Crystal & Symmetry & Case & Functional & Remark & Result \\
\hline
an adatom of Ni on free-standing monolayer MoS2 (2H) under 2% biaxial tension & - & - & r2SCAN+rVV10 & such values missed their lab check & (+/0) charge transition level above the VBM -0.13 eV; (+/0) charge transition level below the CBM 1.43 eV; ε(+1/0) − E_vac -6.15 eV \\
titanium & P6_3/mmc & Be diffusion by exchange with a vacancy, replacing titanium, with a titanium-site vacancy as its partner & RPBE on r2SCAN geometries & the same calculation in r2SCAN missed its lab check on differences between solutes & activation energy for diffusion including vacancy formation, thermal equilibrium vacancies 3.01 eV; activation energy for diffusion with a frozen-in vacancy concentration 0.92 eV \\